Calculated properties

Calculations on tricarbonyl(trimethylenemethane)ruthenium adsorbed on a full inhibitor layer of 1-octanethiol (bound by OctSH → C8H17S* + ½ H2; 6.1 per nm²), less one molecule per cell, on bare Cu(111) (1.48 nm² cell) with optB88-vdW//r2SCAN+rVV10 (remark: not checked against measurements) yield an energy of molecular adsorption, with negative values meaning bound of -0.79 eV. With r2SCAN, we obtain for a Zn atom (bonded to 4 O at 1.94 to 2.07 Å) in amorphous multicomponent oxide with In, Ga and Zn cations in a mole ratio of 1:3:2 (melt-quench model no. 1, without defects) (remark: such values missed their lab check; a learned potential made the glass) a ⁶⁷Zn quadrupole coupling constant (C_Q) of 22.9 MHz and an asymmetry parameter of the nuclear quadrupole interaction of 0.68. Calculations on Bi on B's site in free-standing monolayer h-BN with r2SCAN+rVV10 + SOC (remark: such values missed their lab check) yield a trap level Et − Ev (-1/0) of 4.56 eV and a (0/-1) charge transition level relative to the vacuum level of -1.48 eV. Calculations on an H atom (of a hydroxyl; nearest O at 0.977 and 1.92 Å; its O has Zn at 2.09 Å (which has 4 O), In at 2.28 Å (6 O), In at 2.52 Å (6 O)) at interstitial H (charge +1; as a hydroxyl; nearest metals Zn at 2.4 Å, Zn at 2.6 Å, In at 2.7 Å, Ga at 3.0 Å and In at 3.0 Å) in non-crystalline InGaZnO4 formed by cooling at 270 kelvin per picosecond with LAK on r2SCAN geometries (remark: such values missed their lab check, which had only other elements; a learned potential made the glass; includes a lasting rearrangement of the glass) yield a nuclear quadrupole coupling constant C_Q of ²H of 0.260 MHz and an asymmetry parameter of the nuclear quadrupole interaction of 0.07. Calculations on the gas-phase reaction [ZnH(NH2)]2 → 2 ZnH(NH2) with a collision-limit estimate on ωB97M(2)//PBE0-D3(BJ) (remark: not checked against measurements) yield a maximum possible log10 k∞ at 200 °C, k∞ in s⁻¹ of 3.5, a maximum possible log10 k∞ at 300 °C, k∞ in s⁻¹ of 6.1 and a maximum possible log10 k∞ at 400 °C, k∞ in s⁻¹ of 7.8. Calculations on Mn2(CO)10 adsorbed on hydroxylated α-cristobalite SiO2(101) with 4.9 single Si–OH groups per nm² (undissociated, 0.61 molecules/nm²) with r2SCAN+rVV10 yield a surface distortion energy of 0.08 eV, an adsorbate contribution to the deformation energy of 0.02 eV, an interaction term of the adsorption energy, with adsorbate and surface in their deformed geometries of -0.79 eV and a non-local dispersion part of the adsorption energy of -0.46 eV. Calculations on the fifth intermediate in the aqueous cleavage of the Si-N bond of Si(NH2)2F-NHSiH3 (a cluster model of silicon nitride) by HF2⁻ (1 further explicit water, etchant at 1 mol/L, associative path; at this point: adduct) with B3LYP-D4/C-PCM yield a Si(central)–N(leaving) bond length of 2.107 Å. With RPBE//rev-vdW-DF2, we obtain for CH2NH adsorbed on Al-terminated θ-CuAl2(001) (remark: the same calculation in rev-vdW-DF2 missed its lab check) a chemisorption or physisorption energy (negative if bound) of -1.89 eV and a formation energy relative to CH4(g), NH3(g) and H2(g) of 0.56 eV.